{"compound": "bare W(110)", "system": "reaction [C5H4N]* + HfCp(NMe2)3 → NMe2* + [C5H4N]Hf(C5H5)(NMe2)2* (HfCp(NMe2)3 = (cyclopentadienyl)tris(dimethylamido)hafnium) at a full inhibitor layer of pyridine (bound by pyridine → C5H4N* + ½ H2; 4.7 per nm²), less one molecule per cell,, 1.48 nm² cell, gas at 10 Pa", "method": "transition-state theory on optB88-vdW//r2SCAN+rVV10", "remark": "not checked against measurements; a structure isn't fully relaxed; from a constrained structure, not a true saddle; the final products' energy is unknown; with estimated vibrations", "log10 of the site-normalised net rate (s⁻¹) at 150 °C, parallel reactions not considered": -31.9, "log10 of the site-normalised net rate (s⁻¹) at 250 °C, parallel reactions not considered": -27.2, "log10 of the site-normalised net rate (s⁻¹) at 350 °C, parallel reactions not considered": -23.9}
{"compound": "clean TiN(100) surface", "system": "reaction Hf(NMe2)4 → C8H23HfN4* + H* (by C-H scission, on the surface's metal atoms; Hf(NMe2)4 = tetrakis(dimethylamido)hafnium), 1.16 nm² cell, gas at 10 Pa", "method": "transition-state theory on rev-vdW-DF2//r2SCAN+rVV10", "remark": "this method missed its lab check on sticking probabilities; assumes that the H is carried off; crowded by its periodic images", "log10 of the site-normalised net rate (s⁻¹) at 150 °C, parallel reactions not considered": 2.0, "log10 of the site-normalised net rate (s⁻¹) at 250 °C, parallel reactions not considered": 3.7, "log10 of the site-normalised net rate (s⁻¹) at 350 °C, parallel reactions not considered": 4.0, "log10 of the site-normalised net rate (s⁻¹) at 450 °C, parallel reactions not considered": 3.4}
{"compound": "(101)-oriented α-cristobalite SiO2 with surface Si–H species at an areal density of 4.9 nm⁻²", "system": "reaction Si-H* + MoOCl4 → Si-(MoOCl4·H)*, 1.63 nm² cell, gas at 10 Pa", "method": "transition-state theory on HSE06-D3(BJ)//r2SCAN+rVV10", "remark": "r2SCAN+rVV10 missed its lab check on sticking probabilities; the product can fall back, so it assumes a further step that takes 1 s; with estimated vibrations", "log10 of the site-normalised net rate (s⁻¹) at 150 °C, parallel reactions not considered": -10.5, "log10 of the site-normalised net rate (s⁻¹) at 250 °C, parallel reactions not considered": -8.6, "log10 of the site-normalised net rate (s⁻¹) at 350 °C, parallel reactions not considered": -7.7, "log10 of the site-normalised net rate (s⁻¹) at 450 °C, parallel reactions not considered": -8.3}
{"compound": "clean Pt(111) surface", "system": "reaction Ru(PhEt)(Et-chd) → Ru(Et-chd)* + PhEt* (Ru(PhEt)(Et-chd) = (1-ethyl-1,4-cyclohexadiene)(ethylbenzene)ruthenium), 1.07 nm² cell, gas at 10 Pa", "method": "transition-state theory on rev-vdW-DF2//r2SCAN+rVV10", "remark": "this method missed its lab check on sticking probabilities; a higher saddle may lie on the way; an upper limit; crowded by its periodic images; its electronic state is in doubt; no saddle was found; the adsorbed molecule has a nearly broken bond", "log10 of the site-normalised net rate (s⁻¹) at 150 °C, parallel reactions not considered": 4.2, "log10 of the site-normalised net rate (s⁻¹) at 250 °C, parallel reactions not considered": 4.1, "log10 of the site-normalised net rate (s⁻¹) at 350 °C, parallel reactions not considered": 4.1, "log10 of the site-normalised net rate (s⁻¹) at 450 °C, parallel reactions not considered": 4.0}